Computed values

DFT-r2SCAN predicts that In5Ga6Sn (C2/m) has a field gradient Vzz (Sn) of 5.75 ×10²¹ V/m² and a field gradient's asymmetry (Sn) of 0.18.
r2SCAN shifted to the HSE06 gap predicts that AgHfVO5 (C2/c) has a refractive index at 589 nm (nearly perpendicular to the bc plane) of 2.10, a refractive index at 589 nm (along b) of 2.16 and a refractive index at 589 nm (at 5° from c) of 2.19.
DFT-r2SCAN predicts that AuRh2S4 (Fd-3m) has a states at Fermi level with spin-orbit coupling of 0.76 per eV per atom.
r2SCAN+rVV10 gives CdSn2O2BrCl (Cm) a mean electron effective mass of 0.51 electron masses.
r2SCAN+rVV10 shifted to the HSE06 gap gives C6H18N2O6P2 (P21/c) a refractive index at 589 nm (at 10° from a) of 1.59, a refractive index at 589 nm (along b) of 1.60 and a refractive index at 589 nm (nearly perpendicular to the ab plane) of 1.61.
DFT-r2SCAN gives AgAuBi (P4/nmm) a states at the Fermi level of 0.39 per eV per atom.
r2SCAN+rVV10 predicts that Sr4SnI4 (C2/m) has a formation energy of -1.6 eV per atom.
DFT-r2SCAN predicts that SrCuAu4In2 (R-3m) has a resistivity times mean free path along worst axis of 36.6 ×10⁻¹⁶ Ω m².